step in which adsorbed CH₂CH and adsorbed O react to give adsorbed CH₂C and adsorbed OH on Rh(100) by rev-vdW-DF2 → d(C–H) at the transition state for the bond being cleaved 1.36 Å, dTS(H-O), forming bond 1.23 Å, abs(ν_imag) at the TS, rigid slab 1418 cm-1, net Bader charge on the adsorbate in the activated complex -0.82 e, ZPVE correction to the forward barrier height -0.07 eV
elementary step CH₃C(CH)CH₃* → CH₃C(C)CH₃* + H* at the Al/Ru-terminated (110) surface of RuAl by rev-vdW-DF2 → d(C–H) at the transition state for the bond being cleaved 1.34 Å, abs(ν_imag) at the TS, rigid slab 179 cm-1, net Bader charge on the adsorbate in the activated complex -0.70 e, ZPVE correction to the forward barrier height -0.14 eV
reaction MoCp2Cl2* → Mo(cyclo[CCHCHCHCH])CpCl2* + H* on Mo(110) precovered with 11.4 Si per nm², periodic surface cell of 1.75 square nanometres by rev-vdW-DF2 (remark: the surface itself rearranges) → d(C–H) at the transition state for the bond being cleaved 1.37 Å, abs(ν_imag) at the TS, rigid slab 651 cm-1, net Bader charge on the adsorbate in the activated complex -0.62 e, ZPVE correction to the forward barrier height -0.19 eV
dissociation of surface-bound cyclo[C(CHCH₂)CHCHCHCH] into cyclo[C(CHCH₂)CCHCHCH]* and H* on NiAl(100) terminated by Al by rev-vdW-DF2 → d(C–H) at the transition state for the bond being cleaved 1.54 Å, abs(ν_imag) at the TS, rigid slab 1350 cm-1, net Bader charge on the adsorbate in the activated complex -2.93 e, ZPVE correction to the forward barrier height -0.18 eV
CH₃CH(CH₃)OH* → CH₃CH(CH₂)OH* + H* on Ru(0001) with 3.1 nm⁻² of preadsorbed N,N'-dimethylacetamidinate, 1.59 nm² cell, Me-amd: N,N'-dimethylacetamidinate by rev-vdW-DF2 (remark: the barrier may be too high, as the path starts above the reactants' lowest state) → d(C–H) at the transition state for the bond being cleaved 1.55 Å, abs(ν_imag) at the TS, rigid slab 850 cm-1, net Bader charge on the adsorbate in the activated complex -0.31 e, ZPVE correction to the forward barrier height -0.16 eV
HCOOH* → COOH* + H* on Ir(111) with 2.5 nm⁻² of preadsorbed N,N'-dimethylacetamidinate, 1.61 nm² cell, Me-amd: N,N'-dimethylacetamidinate by rev-vdW-DF2 → d(C–H) at the transition state for the bond being cleaved 1.27 Å, abs(ν_imag) at the TS, rigid slab 213 cm-1, net Bader charge on the adsorbate in the activated complex -0.15 e, ZPVE correction to the forward barrier height -0.08 eV
reaction (MeCp)* → cyclo[C(CH3)CHCCHCH]* + H* on Al-terminated D023-ZrAl3(110) by rev-vdW-DF2 → d(C–H) at the transition state for the bond being cleaved 1.68 Å, abs(ν_imag) at the TS, rigid slab 963 cm-1, net Bader charge on the adsorbate in the activated complex -1.89 e, ZPVE correction to the forward barrier height -0.21 eV
reaction Ti(N(CH3)2)4* → Ti(CH3NCH2)(N(CH3)2)3* + H* on Si-terminated C54-TiSi2(111) precovered with 8.8 Si per nm², periodic surface cell of 1.82 square nanometres by rev-vdW-DF2 (remark: the search may have missed a lower arrangement of the layer) → d(C–H) at the transition state for the bond being cleaved 1.89 Å, abs(ν_imag) at the TS, rigid slab 185 cm-1, net Bader charge on the adsorbate in the activated complex -0.31 e, ZPVE correction to the forward barrier height -0.13 eV
the reaction CH3CH2CH3* → CH3CH2CH2* + H* on Si-terminated Mo5Si3(110) by rev-vdW-DF2 → d(C–H) at the transition state for the bond being cleaved 1.50 Å, abs(ν_imag) at the TS, rigid slab 933 cm-1, net Bader charge on the adsorbate in the activated complex -0.29 e, ZPVE correction to the forward barrier height -0.16 eV
CH₃OH* → CH₂OH* + H* step on the (001) face of Al/Cu-terminated η2-CuAl, indexed with b < c < a by rev-vdW-DF2 → d(C–H) at the transition state for the bond being cleaved 1.53 Å, abs(ν_imag) at the TS, rigid slab 1212 cm-1, net Bader charge on the adsorbate in the activated complex -0.70 e, ZPVE correction to the forward barrier height -0.19 eV